compound	symmetry	system	functional	result	experiment
rhombohedral Sr$_2$Bi$_2$Sn$_3$I$_{10}$	R-3m, No. 166	-	r2SCAN+rVV10	average volume per atom 41.6 Å^3/atom	-
orthorhombic CrOsO$_4$	P2$_1$2$_1$2, No. 18	-	r2SCAN+U	largest local moment 2.34 Bohr magnetons; saturation magnetization 0.00 T; E(lowest non-FM order) − E(FM) -108 meV per magnetic atom	-
WMoSi4	P6222	-	DFT-PBE	magnetization M 0.00 μ_B/atom	-
TlVCl2F	Cmcm	-	r2SCAN+rVV10	computed band-gap energy 1.76 eV	-
hexagonal SrPt$_2$Zn$_3$	P6/mmm, No. 191	-	DFT-r2SCAN	average volume per atom 18.4 Å^3/atom	-
hexagonal UNb$_2$B$_6$	P6/mmm, No. 191	-	DFT-PBE	ΔE$_f$ -0.75 eV/atom	-
trigonal LiMnRuBr$_6$	P312, No. 149	-	r2SCAN+U+rVV10	average volume per atom 25.0 Å^3/atom	-
cubic Li$_2$CdGe	F-43m, No. 216	-	DFT-r2SCAN	ΔE$_f$ -0.32 eV/atom	-
orthorhombic NaV$_2$O$_5$	Pmmn, No. 59	-	r2SCAN+rVV10	ΔE$_f$ -2.60 eV/atom	-
rhombohedral Ni$_{12}$B$_6$Sb	R-3m, No. 166	-	DFT-PBE	magnetization M 0.00 μ_B/atom	-
monoclinic Mn$_2$O$_3$(OH)	P2$_1$/m, No. 11	-	r2SCAN+rVV10	ρ 4.54 g/cc; cohesion energy 4.82 eV/atom	-
tetragonal Gd$_2$PdO$_4$	I4/mmm, No. 139	-	r2SCAN+rVV10	ΔE$_f$ -2.83 eV/atom	-
tetragonal CaVHO$_2$	I4/mcm, No. 140	transition: Néel	r2SCAN fit to orders	Curie-Weiss temperature from energy mapping -605 K; magnon band width W$_{mag}$ (fit to spin configurations) 206 meV; magnon velocity from energy mapping 74.6 km s⁻¹	-
monoclinic As$_2$S$_3$	Cm, No. 8	-	DFT-HSE06	computed minimum direct band gap 1.35 eV	As2S3 (phase not stated): smallest direct gap 2.9 eV (single crystal, optical absorption and reflectivity)
tetragonal RbLuTa$_2$O$_7$	I-4m2, No. 119	-	DFT-HSE06	ΔE$_f$ -2.98 eV/atom	-
monoclinic Co$_9$O$_{10}$	C2, No. 5	-	r2SCAN+U	ΔE$_f$ -1.15 eV/atom	-
tetragonal Li$_2$Si$_2$S$_5$	I-4, No. 82	-	DFT-r2SCAN	average volume per atom 31.7 Å^3/atom	-
orthorhombic Hg$_2$I$_3$Br	Pmm2, No. 25	-	r2SCAN+D3	computed band-gap energy 1.38 eV	-
WBO4	I41/amd	transition: Néel	r2SCAN linear response, Monte Carlo	Néel temperature from linear-response theory 129 K	-
triclinic HgSi$_3$Te$_6$	P-1, No. 2	spin-restricted	DFT-PBE	ρ 2.88 g/cc; cohesion energy 2.88 eV/atom	-
trigonal Ba$_4$Ni$_3$C$_{18}$	P-3m1, No. 164	-	r2SCAN+rVV10	ρ 4.67 g/cc; formation energy ΔE$_{cp}$ relative to the most competing phases 20 meV atom⁻¹; cohesion energy 6.62 eV/atom; total DOS at the Fermi energy 0.27 per eV per atom	-
tetragonal Na$_2$FeOS	P4/mmm, No. 123	-	DFT-r2SCAN	ΔE$_f$ -1.14 eV/atom	-
cubic RhAl	P2$_1$3, No. 198	-	DFT-r2SCAN	average volume per atom 13.7 Å^3/atom	-
tetragonal MgZr$_2$Ru$_4$In	P4/mmm, No. 123	-	DFT-r2SCAN	average volume per atom 16.4 Å^3/atom	-
monoclinic Si$_2$O(BO$_3$)$_2$	Cc, No. 9	-	DFT-r2SCAN	average volume per atom 11.5 Å^3/atom	-
half-Heusler TaCoSn	-	-	r2SCAN+rVV10	K$_0$ 184 GPa	-
tetragonal VO(PO$_4$)	P4/nmm, No. 129	-	r2SCAN+rVV10	magnetization M 0.00 μ_B/atom	-
Mg2FeWO6	P1	-	r2SCAN+U	computed minimum direct band gap 0.97 eV	-
orthorhombic Sn	Cmce, No. 64	-	DFT-r2SCAN	ΔE$_f$ 0.09 eV/atom	Sn (grey, Fd-3m): formation enthalpy -2.1 kJ/mol, or -0.0218 eV/atom (relative to white Sn)
triclinic Li$_2$TiSiO$_5$	P-1, No. 2	-	DFT-PBEsol	computed band-gap energy 2.90 eV	-
H2Cl2O5	P1	-	r2SCAN+D4	formation energy ΔE$_{cp}$ relative to the most competing phases 173 meV atom⁻¹	-
Sr2CrRuO5	I4mm	-	DFT-HSE06	electronic band gap at the HSE06 level 0.35 eV	-